1. CaCN₂ (calcium cyanamide) (Pnma, orthorhombic): DFT-HSE06 theoretical band gap 5.39 eV
2. NaSrBeF₅ (C2/c, monoclinic): DFT-HSE06 theoretical band gap 8.57 eV
3. Sr5TaN5 (Pbcm): DFT-HSE06 theoretical band gap 2.06 eV
4. Rb₂TiSi₆O₁₅ (Cc, monoclinic): DFT-HSE06 theoretical band gap 5.55 eV